Formula	System	Method	Remark	Ground-state IAO charge of O [e]
SiO2/Si(110) stack	O atom (bonded to 2 Si at 1.62 to 1.64 Å with an angle of 135°; 3.3 Å from the defect's centre; 0.5 Å into the amorphous SiO2 from the interface) at a Si dangling bond (backed by three Si, a centre of the Pb family) (charge +1; 1.3 Å into the Si from the interface) in a stack	HSE06	one small model of the interface	-0.89
HfO2/SiO2/Si(110)	O atom (bonded to 2 Si at 1.63 Å with an angle of 135°; 1.6 Å into the amorphous SiO2 from the Si/SiO2 interface at the channel's upper face) in a stack	HSE06	one small model of the interface	-0.93